Task: estimate the r²SCAN result for LiSm$_{2}$MnS$_{5}$ (lithium samarium manganese sulfide) [Cmc2$_{1}$, #36].
Answer: net moment without 4f moments 0.00 μB per formula unit

Task: estimate the r2SCAN+rVV10 result for Dy6CoTe2 [P-62m].
Answer: net moment without 4f moments 2.22 μB per formula unit, magnetisation without 4f moments 0.11 T and spin polarisation at Fermi level percent without 4f moments -11

Q: What does r²SCAN give for TbFe2Ge2 [I4/mmm]?
A: The net moment without 4f moments is 5.28 μB per formula unit, the magnetisation without 4f moments is 0.74 T and the spin polarisation at Fermi level percent without 4f moments is -5.

Q: What does r2SCAN+rVV10 give for Ho6FeSb2 [P-62m]?
A: The net moment without 4f moments is 0.12 μB per formula unit, the magnetisation without 4f moments is 0.006 T and the spin polarisation at Fermi level percent without 4f moments is 30.

Q: What does r2SCAN+rVV10 give for Rb2Pm2PaSe6 [C2/m]?
A: The net moment without 4f moments is 1 μB per formula unit and the magnetisation without 4f moments is 0.031 T.

Task: estimate the r²SCAN result for intermetallic Pr$_{3}$Co$_{3}$Ga [Cmcm, #63].
Answer: net moment without 4f moments 0.00 μB per formula unit

Task: estimate the r²SCAN result for Ba$_{2}$TbRuO$_{6}$ (barium terbium ruthenium oxide) [Fm$\bar{3}$m, #225].
Answer: net moment without 4f moments 0.00 μB per formula unit

Q: What does r2SCAN+U give for ErCu(TeO3)2Br [P21/c]?
A: The net moment without 4f moments is 0.00 μB per formula unit.

Q: What does r²SCAN give for pyrochlore Dy$_{2}$O$_{7}$Tc$_{2}$?
A: The net moment without 4f moments is 0.00 μB per formula unit.

Q: What does r²SCAN give for ErAcNpO$_{6}$ (erbium actinium neptunium oxide) [P$\bar{3}$1c, #163]?
A: The net moment without 4f moments is 1 μB per formula unit and the magnetisation without 4f moments is 0.079 T.

Task: estimate the r²SCAN result for intermetallic HoMn$_{2}$ [Fd$\bar{3}$m, #227].
Answer: net moment without 4f moments 0.00 μB per formula unit

Task: estimate the r2SCAN+U result for Ra2HoCu2CoO7 [Pmmm].
Answer: net moment without 4f moments 0.00 μB per formula unit

Task: estimate the r2SCAN+U result for Ba$_{2}$DyWO$_{6}$ (barium dysprosium tungsten oxide) [C2/m, #12].
Answer: net moment without 4f moments 0.00 μB per formula unit

Task: estimate the r²SCAN result for intermetallic NdMn$_{6}$Sn$_{6}$ [Immm, #71].
Answer: net moment without 4f moments 2.24 μB per formula unit, magnetisation without 4f moments 0.10 T and spin polarisation at Fermi level percent without 4f moments -8

Q: What does r2SCAN+U give for Dy2CuB8O16 [P21/c]?
A: The net moment without 4f moments is 1 μB per formula unit and the magnetisation without 4f moments is 0.044 T.

Task: estimate the r²SCAN result for DyFe2SiC [Cmcm].
Answer: net moment without 4f moments 0.00 μB per formula unit

Q: What does r2SCAN+rVV10 give for Cs3Pm3NpS8 [R-3m]?
A: The net moment without 4f moments is 0.00 μB per formula unit.

Q: What does r²SCAN give for triclinic Er2CuGe4O12 [P-1]?
A: The net moment without 4f moments is 1 μB per formula unit and the magnetisation without 4f moments is 0.047 T.

Q: What does r2SCAN+U give for zircon-type praseodymium chromate(V)?
A: The net moment without 4f moments is 0.00 μB per formula unit.

Task: estimate the r²SCAN result for intermetallic Pr$_{5}$Sn$_{4}$ [Pnma, #62].
Answer: net moment without 4f moments 0.63 μB per formula unit, magnetisation without 4f moments 0.025 T and spin polarisation at Fermi level percent without 4f moments -27

Q: What does r²SCAN give for SrDy$_{2}$CuO$_{5}$ (strontium dysprosium copper oxide) [Pnma, #62]?
A: The net moment without 4f moments is 0.00 μB per formula unit.

Task: estimate the r²SCAN result for intermetallic Pr$_{3}$Ni [Pnma, #62].
Answer: net moment without 4f moments 0.20 μB per formula unit, magnetisation without 4f moments 0.020 T and spin polarisation at Fermi level percent without 4f moments 13

Task: estimate the r2SCAN+rVV10 result for Cs$_{3}$Ho$_{3}$PuS$_{8}$ (cesium holmium plutonium sulfide) [R$\bar{3}$m, #166].
Answer: net moment without 4f moments 4 μB per formula unit and magnetisation without 4f moments 0.10 T

Q: What does r2SCAN+rVV10 give for Cs$_{2}$Ho$_{2}$PuSe$_{6}$ (cesium holmium plutonium selenide) [C2/m, #12]?
A: The net moment without 4f moments is 0.00 μB per formula unit.

Q: What does r²SCAN give for hexagonal ErCo3Ga2 [P6/mmm]?
A: The net moment without 4f moments is 0.00 μB per formula unit.

Q: What does r²SCAN give for orthorhombic TbFe6Sn6 [Cmcm]?
A: The net moment without 4f moments is 0.00 μB per formula unit.

Task: estimate the r2SCAN+U result for quadruple perovskite Cu$_{3}$Mn$_{4}$O$_{12}$Pr (remark: 4f levels left out).
Answer: net moment without 4f moments 10.00 μB per formula unit, magnetisation without 4f moments 0.60 T and spin polarisation at Fermi level percent without 4f moments 100

Task: estimate the r2SCAN+U result for DyFeO$_{3}$ orthoferrite.
Answer: net moment without 4f moments 0.00 μB per formula unit

Task: estimate the r²SCAN result for intermetallic PrGa [Cmcm, #63].
Answer: net moment without 4f moments 0.26 μB per formula unit, magnetisation without 4f moments 0.056 T and spin polarisation at Fermi level percent without 4f moments 42

Q: What does r2SCAN+U give for Dy5Mn2O12 [C2/m] (remark: 4f levels left out)?
A: The net moment without 4f moments is 5 μB per formula unit, the magnetisation without 4f moments is 0.24 T and the spin polarisation at Fermi level percent without 4f moments is 98.

Q: What does r²SCAN give for Nd$_{6}$IrO$_{12}$ (neodymium iridium oxide) [R$\bar{3}$, #148]?
A: The net moment without 4f moments is 0.00 μB per formula unit.

Q: What does r2SCAN+rVV10 give for Rb$_{3}$Pm$_{3}$PaS$_{8}$ (rubidium promethium protactinium sulfide) [R$\bar{3}$m, #166]?
A: The net moment without 4f moments is 1 μB per formula unit and the magnetisation without 4f moments is 0.026 T.